Computed values

wurtzite GaN with Er on 33.3% of the cation sites, stress-free, one quasi-random Ga32Er16N48 cell; GGA-PBEsol (remark: not checked against measurements); unit-cell edge length a: 3.384 angstrom; c-axis lattice parameter: 5.289 angstrom
neutral Pd atom interacting with a second neutral Pd atom in vacuum, lowest electronic state found, spin-unrestricted; scalar-relativistic r2SCAN (remark: spin-contaminated, so the true ground state's may differ); difference between the numbers of majority- and minority-spin electrons at 0.6 Å: 0.00; difference between the numbers of majority- and minority-spin electrons at 0.8 Å: 0.00